formula & case & functional & remark & Mo-O bond length (min) [Å] & longest Mo–O bond length [Å] & lower end of the Mo–Mo bond-length range [Å] & max. Mo-Mo bond distance [Å] & Mo(surface)-C(adsorbate) bond distance [Å] \\
\hline
Mo(110)-(2×1) with 0.5 ML of O in threefold hollow sites & surface Mo atom (bonded to 2 O and 10 Mo, and to C of the adsorbate; 1.0 Å below the adsorbate-free surface's top heavy atom) beside reacted Hf(MeCp)2Me(OMe) (split into C13H17HfO (on Mo and O) and CH3 (on Mo)), surface coverage 0.55 nm⁻² & r²SCAN+rVV10 & other products may be lower & 2.09 & 2.17 & 2.57 & 3.21 & 2.46 \\